DFT results

Q: What does HSE06+D3(BJ) give for a neutral S-site vacancy (VS) (site 3 of 5) in W2MoS5Te (space group P3m1) (36-atom cell)?
A: The calculated E_LUMO − E_HOMO is 0.150 eV, the total magnetization of the cell is 0.000 μB and the maximum local spin moment is 0.000 μB.

Task: estimate the HSE06+D3(BJ) result for neutral Bi on the Se site (BiSe) (next to 6 Sb) in BiSb5Se3Te6 (space group P3m1) (45-atom cell).
Answer: calculated E_LUMO − E_HOMO 0.000 eV

Q: What does M06-SX give for Li3IrO4 (space group P-1)?
A: The calculated E_LUMO − E_HOMO is 2.623 eV and the maximum local spin moment is 1.263 μB.

Task: estimate the DD-r2SCANH result for Ta-site Na (NaTa) in M'-YTaO4 (space group P2/c) (12.5% Na).
Answer: calculated E_LUMO − E_HOMO 3.499 eV, total magnetization of the cell 4 μB and maximum local spin moment 0.864 μB